Computed values

| Compound | Space group | Method | Result |
|---|---|---|---|
| In2SrAs2 | No. 10 | HSE06 | calculated electronic band gap 0.8 eV |
| lutetium tungstate (Lu2W3O12) | No. 60 | r2SCAN | elastic shear modulus 20 GPa; elastic modulus 51 GPa |
| MnInBr3 | Pnma | r²SCAN+U+rVV10 | formation energy -1.1 eV/atom |
| LiSr2Fe2N3 | C2/c | r2SCAN | calculated density 4.56 g/cc; energy above the convex hull of competing phases -63 meV/atom; cohesion energy 4.31 eV/atom |